Crystal & System & Theory & Result \\
\hline
intermediate of Ga-P bond oxidation by Br$_{2}$ in water, computed on the Ga(OH)$_{2}$(H$_{2}$O)-PH$_{2}$ cluster model of GaP & 3 further explicit waters, etchant at 1 mol/L, multistep oxidation; at this point: with the bond whole and no new group other than water on the metal after the oxidant has split & B3LYP-D4/C-PCM & d(Ga–P) for the bond to the leaving group 2.871 Å \\
intermediate IM2 in the attack of H$_{3}$PO$_{4}$ on Ga(OH)$_{2}$(H$_{2}$O)-PH$_{2}$ (a molecular model of GaP) leading to Ga–P cleavage in water & 1 further explicit water, etchant at 1 mol/L, a path on which the metal first binds the new group; at this point: with the bond whole and a new group other than water on the metal & B3LYP-D4/C-PCM & d(Ga–P) for the bond to the leaving group 2.419 Å \\
first transition state of Ga-P bond breaking in the aqueous etching of GaP by H$_{3}$PO$_{4}$ (modeled with the Ga(OH)$_{2}$(H$_{2}$O)-PH$_{2}$ cluster) & 4 further explicit waters, etchant at 1 mol/L, a path on which the metal first binds the new group; at this point: Ga-O forms & B3LYP-D4/C-PCM & d(Ga–P) for the bond to the leaving group 2.318 Å; unsigned wavenumber of the imaginary mode 89 cm-1; interatomic distance r(Ga-O) for the developing bond 2.596 Å; bond angle between the attacking and departing groups 85 ° \\